First-principles data

aqueous Si–O scission in a SiF₃-OSiH₃ cluster used to model SiO₂ (H2O as the attacking species, F⁻ as the assisting anion) (3 further explicit waters, etchant at 1 mol/L, an alternative to the lowest path found, associative path) was studied in LC-ωPBE-D3(BJ)/SMD//B3LYP-D4 (remark: this method missed its lab check; rough, as a constrained structure stands in for a saddle), where its Gibbs energy of activation at 25 °C taken as the largest increase from the reactants or any preceding minimum equals 61.1 kJ mol⁻¹.